With DD-PBE0 on HSE06 geometries, we obtain for Cu on Zn's site next to Li on Zn's site in wurtzite ZnO in P63mc (charge 0, spin 1, about Cs symmetry, nucleus: Zn with 4 O at 1.96 to 1.97 Å, 3.21 Å from the atom with the most spin, mean of 2 alike) (remark: the isotropic part lacks core polarization) a ⁶⁷Zn isotropic hyperfine interaction A_iso of -4.45 MHz and an axial hyperfine parameter b(⁶⁷Zn) (where A∥ = a + 2b) of -0.45 MHz.